First-principles data

## Mo(110)-(2×1) with 0.5 ML of O in threefold hollow sites, surface Mo atom (bonded to H, 2 O and 10 Mo; 1.1 Å below the adsorbate-free surface's top heavy atom) beside reacted SiH3(NMe2) (split into C2H8NSi (on Mo and O) and H (on Mo)), coverage 0.89 per nm²
r2SCAN+rVV10 results
remark: other products may be lower
Mo–H bond length: 2.07 Å
shortest Mo–O bond length: 2.07 Å
largest bond length d(Mo–O): 2.10 Å
shortest Mo–Mo bond length: 2.60 Å
d_max(Mo–Mo): 3.21 Å

## ligand redistribution VOCl₃(g) + BH₃(g) → VH(O)Cl₂(g) + BH₂Cl(g)
ωB97X-D3(BJ) results
reaction entropy ΔSr (298 K, 1 bar): 29.2 J/(mol K)
ΔZPE_rxn: 0.4 kJ mol⁻¹

## Cr at the coincidence interface of Cu(111) with Al-terminated α-Al2O3(0001), most stable site, one solute atom per 0.72 nm², matched at 13:4 surface cells, rotated by 13.9°, Al2O3 strained by -4.2% and -4.2%
r2SCAN results
remark: an idealized interface, with no sites tried inside the Al2O3
nearest O neighbor distance of the Cr solute: 1.95 Å
nearest Cu neighbor distance of the Cr solute: 2.35 Å
Bader charge of the chromium solute: 1.22 e
Hirshfeld spin moment of the Cr solute: 3.02 μ_B
atomic volume of the Cr solute (Voronoi): 11.6 Å^3

## HfCl4 adsorbed on fluorinated anatase TiO2(001), with 4.7 terminal F per nm², coverage 0.78 per nm², intact
ωB97M-V//r2SCAN+rVV10 results
remark: not checked against measurements; the real surface's reconstruction is left out
Ead (negative values indicate attraction to the surface): -2.25 eV